Computed values

| Compound | Symmetry | Case | Method | Remark | Result |
|---|---|---|---|---|---|
| the aqueous conversion of [Co(C3H4N2)2(H2O)4]³⁺ (octahedral, singlet, ligand bound by 2 ring N, protonated at ring N ×2) to [Co(C3H4N2)2(H2O)4]³⁺ (octahedral, quintet, ligand bound by 2 ring N, protonated at ring N ×2) | - | ligand, in any protonation state: imidazole | PBE0-D3(BJ)/SMD//B3LYP-D4 with no outer waters | not checked against measurements | standard ΔG at 25 °C 15.0 kJ mol⁻¹ |
| gallium nitride | - | Al–Mn complex (Al(Ga)–Mn(Ga)), charge +1, spin 3/2, about C1 symmetry, nucleus: Al with 4 N at 1.88 to 1.90 Å, part of the defect, 3.21 Å from the atom with the most spin | PBEsol on HSE06 geometries | the sign means little, as η is near 1 | ²⁷Al quadrupolar coupling constant -1.63 MHz |
| diamond cubic Si | Fd-3m | B on Si's site next to Ga on Si's site, charge 0, atom: Si with 3 Si at 2.34 to 2.37 Å and 1 Ga at 2.41 Å, 2.4 Å from the defect | r2SCAN ΔSCF | such values missed their lab check; the ground state's spin is unsure; HSE06 may give another structure; one k-point can split like atoms by about 0.3 eV; the frozen core may make Si's shifts 10 to 20% too large | initial-state Si 2p binding-energy shift with respect to the pristine crystal -0.47 eV |
| first transition state of Ga-O bond breaking in the aqueous etching of Ga₂O₃ by HF (modeled with the GaCl₂(H₂O)-OGa(OH)₂(H₂O) cluster) | - | 3 further explicit waters, etchant at 1 mol/L, a path on which the metal first binds the new group; at this point: Ga-F forms | ωB97M-V/SMD//B3LYP-D4 | - | Wiberg bond order between the central Ga and the leaving O 0.49; intrinsic atomic orbital (IAO) charge on the Ga center 1.05 e; IAO partial charge of the leaving oxygen atom -0.81 e; Ga-F WBO (bond being formed) 0.14 |